Calculated properties

GaSe (space group P-6m2), sheet, 3 layers by HSE06@PBE → electron affinity 3.74 eV [measured: GaSe (phase not stated): electron affinity = 3.35 eV]
wurtzite aluminum nitride (11-20) surface, 9.4 Å thick by DFT-r2SCAN → electron affinity 2.59 eV [measured: AlN (wurtzite, P63mc): electron affinity = 1.9 eV (298 K)]
cesium hexafluoroarsenate (CsAsF6) (space group No. 148), (11-20) facet, 7.4 Å thick by DFT (LDA) → electron affinity 3.94 eV
GaAl2AsSb2 (0 1 0) surface (space group No. 44), 19.1 Å thick by PBE0@PBE → electron affinity 3.72 eV